When GeSi₄C₄Sn [Cm, no. 8] is calculated with BLYP, the density of states within about 0.4 eV of the Fermi level is 0.098 states/eV per atom.
When the (100) surface of Si3C2Ge [Imm2] (9.6 Å film) is calculated with DFT-PBEsol, the electron affinity is 4.7 eV.
When the (010) face of FeVB₂ [Amm2, no. 38] (9.0-Å-thick slab) is calculated with DFT-PBE, the magnetic moment is 0.4 μB per atom.
We ran DFT-PBE on the (112̄0) face of Bi₂PdPtY₂ [R3m, no. 160] (4.7-Å-thick slab) and found that its electron affinity is 2.9 eV.
We ran SCAN on InGaScAlO6 [Cm] (remark: doubtful: it includes the strain energy of another functional's geometry) and found that its energy of mixing from InGaAl2O6 and InGaSc2O6 in the Cm structure is 5.250 meV/atom.
When the (110) face of zincblende gallium nitride [F4̄3m, no. 216] (11.2-Å-thick slab) is calculated with BLYP, the electron affinity is 4.2 eV. Measurements on GaN (P63mc) find an electron affinity of 4.1 eV.
When the (100) face of Sr₂Cs₅Sb₃ [I4/mmm, no. 139] (8.8-Å-thick slab) is calculated with DFT-PBEsol, the surface energy is 0.3 J/m².
We ran SevenNet-l3i5 (machine-learned potential) on the (010) surface of PdNiGe2 [Pmc21] (18.0 Å film) and found that its surface energy is 1.4 J/m².
We ran DFT (LDA) on the (010) face of cesium lead bromide (CsPbBr₃) [Pnma, no. 62] (4.5-Å-thick slab) and found that its mean distance to the nearest neighbour is 2.979 Å, its distance between the film's outermost nuclei is 4.422 Å and its shortest distance between two atoms is 2.684 Å.
We ran DFT-PBE on a film with its surfaces parallel to the (001) planes of MoTi (~10 Å thick ({211} of the parent cubic lattice), outermost Ti replaced by Nb) and found that its density of states within about 0.2 eV of the Fermi level is 1.172 states/eV per atom.
We ran DFT-PBEsol on GeCSi₆ [Cm, no. 8] and found that its volume is 18 Å³ per atom.
When CdI2-type hafnium disulfide is calculated with PBE0@PBE, the theoretical band gap is 2.4 eV. Measurements on it find a band gap of 2.0 eV (indirect).
When a neutral C vacancy in rocksalt niobium carbide [Fm3̄m, no. 225] (C-rich case, periodic cell with 54 atoms) is calculated with DFT-PBEsol (remark: doubtful), the formation energy is 0.1 eV.
We ran DFT-PBEsol on In₃Al₃Sc₂O₁₂ [R3, no. 146] and found that its energy of mixing from ScIn3O6 and ScAl3O6 in the R3 structure is 37.45 meV/atom.
When As substituting for Se in a sheet of NbSe2 (under -0.75% of biaxial strain in its plane, 4.17% As) is calculated with DFT-PBEsol, the density of states within about 0.4 eV of the Fermi level is 0.695 states/eV per atom.
We ran DFT-PBEsol on the neutral Cu self-interstitial in TlCu₂Te₂ [I4/mmm, no. 139] (supercell of 25 atoms) and found that its density of states within about 0.4 eV of the Fermi level is 0.330 states/eV per atom.
When Cs-site Rb in rocksalt cesium chloride (on 1 of 16 sublattice sites) is calculated with DFT-PBEsol, the theoretical widest gap near the Fermi level is 4.859 eV and the theoretical gap between filled and empty levels is 4.859 eV. As measured, undoped CsCl (Pm-3m) has a band gap of 8.0 eV.
We ran DFT (r2SCAN) on the (110) face of calcium hydride (CaH₂) [Fm3̄m, no. 225] (17.1-Å-thick slab) and found that its electron affinity is 2.1 eV.
When the (100) face of matlockite-type lanthanum oxychloride (10.3-Å-thick slab) is calculated with HSE06@PBE, the ionization energy is 6.7 eV.
We ran rVV10 on NbTiCN [I4̄m2, no. 119] and found that its density of states within about 0.4 eV of the Fermi level is 0.347 states/eV per atom.
When Al₂In₃PAs₄ [Cm, no. 8] is calculated with DFT-PBE, the electron effective mass is 0.04 electron masses.
When Zr2Nb3CN4 [Immm] is calculated with DFT-PBE, the lattice constant a is 3.191 Å, the lattice constant b is 4.481 Å, the lattice constant c is 16.03 Å, the density is 7.668 g/cm³, the mean distance to the nearest neighbour is 2.226 Å and the mean distance from Zr to its 6 nearest neighbours is 2.260 Å.
We ran DFT-PBE on the (010) face of PbAu₂BaO₄ [C2/m, no. 12] (3.8-Å-thick slab) and found that its electron affinity is 4.9 eV.
We ran DFT (r2SCAN) on Ta2Ga3 [P4/m] and found that its density of states within about 0.2 eV of the Fermi level is 0.437 states/eV per atom.
When an atomically thin sheet of SnZrTe₄ [P2/m, no. 10] (thickness of 2 layers) is calculated with DFT-PBE, the work function is 5.2 eV.
We ran HSE06@PBE on an atomically thin sheet of germanium selenide (GeSe) and found that its electron affinity is 3.2 eV.
We ran PET-OMat-S (machine-learned potential) on MoReNi4 [C2/m] and found that its bulk modulus is 243 GPa.
We ran DFT (r2SCAN) on the (110) face of GaTa₂Sc₂As [F222, no. 22] (9.1-Å-thick slab) and found that its surface energy is 1.8 J/m².
We ran SevenNet-l3i5 (machine-learned potential) on CoNiCuPd [Pmm2] and found that its shear modulus (Hill average) is 59.69 GPa, its Young's modulus (Hill average) is 161.3 GPa, its highest zone-centre vibration of the computed cell is 278.8 cm⁻¹, its Poisson's ratio (Hill average) is 0.351, its longitudinal speed of sound in a polycrystal is 5.167 km/s and its transverse speed of sound in a polycrystal is 2.474 km/s.
We ran DFT-PBEsol on Cd₄Mg₂Te₅S [Cm, no. 8] (remark: doubtful: it relaxed to a cell whose proportions differ from the given one's by over 8%) and found that its formation energy is -0.6 eV per atom.
When neutral Ru on the Ir site in AlIrRuTi [P4mm, no. 99] (32-atom supercell, elemental reference states) is calculated with DFT-PBEsol, the formation energy is 0.0 eV.
We ran optB88-vdW on the (001) face of CrB-type calcium monosilicide (5.8-Å-thick slab) (remark: doubtful: it includes the strain energy of another functional's geometry) and found that its surface energy is 1.1 J/m².